Crystal	Functional	Remark	Rate per path of exchange with a surface atom (25 °C) [s⁻¹]	Rate per path of exchange with a surface atom (100 °C) [s⁻¹]	Rate per path of exchange with a surface atom (250 °C) [s⁻¹]	Rate per path of exchange with a surface atom (400 °C) [s⁻¹]
Cu adatom on Cu(100)	transition-state theory on PBEsol with r2SCAN+rVV10's prefactor	the same calculation in r2SCAN+rVV10 missed its lab check on barriers; the prefactor is assumed, and may be tenfold off	0.0011	1.5	5300	490000